According to r²SCAN+rVV10, the reaction Hf-N-H* + Ti(NMe2)4 → Hf-N-Ti(NMe2)3* + HNMe2 (next cycle's ligand exchange; following N-H* + HfCl4 → N-HfCl3* + HCl and then N-HfCl3* + NH3 → N-HfCl2(NH2)* + HCl and then N-HfCl2(NH2)* + NH3 → N-HfCl(NH2)2* + HCl and then N-HfCl(NH2)2* + NH3 → N-Hf(NH2)3* + HCl; the grafted Hf is bonded to one N and two NH2 of the surface) on β-Si3N4 (0001) surface with NH2 and NH densities of 6.0 and 6.0 nm⁻², respectively (A = 1.50 nm² per surface cell) has a net charge of the reacting H atom from Bader analysis of the transition state of 0.46 e and a net charge of the reacting Ti atom from Bader analysis of the transition state of 2.12 e.